DFT results

At the r2SCAN+rVV10+SOC level, the (001) surface plane of Mo$_2$WSi$_6$ (C222) (thickness t = 13.2 Å) (remark: doubtful: it includes the strain energy of another functional's geometry) shows a surface energy σ of 2.3 J/m².

At the r²SCAN level, Al$_3$GaB$_2$N$_6$ (Cm) shows a calculated maximum bandgap in the neighbourhood of the Fermi energy of 3.579 eV and a calculated gap between the highest occupied and lowest unoccupied levels of 3.579 eV.

At the PET-MAD-S 1.6 (machine-learned potential) level, TaMoC2 (P-6m2) shows a bulk modulus of 252 GPa.

At the PBE level, the (11-20) surface of wurtzite ZnTe (P63mc) (4.3 Å film) shows an IP of 5.6 eV. Experiment gives ZnTe (F-43m) an ionisation energy of 5.79 eV.